{"compound": "tetragonal SrCuMnGe2", "space_group": "I-4m2, tetragonal", "system": "uniaxially strained by +2% along [001]", "method": "DFT-LDA", "cell volume per atom [A^3/atom]": 17.8}
{"compound": "La4Ge2SSe", "space_group": "Cmmm", "method": "hybrid DFT (HSE06)", "cell volume per atom [A^3/atom]": 28.7}
{"compound": "cubic Ta12NiRh3", "space_group": "Fm-3, cubic", "method": "PET-OMat-S (machine-learned potential)", "cell volume per atom [A^3/atom]": 17.0}
{"compound": "MgLa3Ce3Sn", "space_group": "P-4m2", "system": "+1% biaxial strain in the (110) plane", "method": "DFT (PBEsol)", "cell volume per atom [A^3/atom]": 28.8}